When an interstitial oxygen atom adjacent to a silicon vacancy in 4H-carborundum (on the hexagonal site of Si, net spin 1 μB at charge +1 and 0 μB at charge 0) is calculated with HISS (remark: the same atoms are lower as another defect; the spin is unsure; may be a broken-symmetry spin state; the carrier changes its orbital on the way; such barriers missed their lab check, and real ones can be far lower), the Marcus barrier height for electron trapping at the defect with charge +1 is 0.68 eV and the Marcus barrier for hole capture in charge state 0 is 0.01 eV.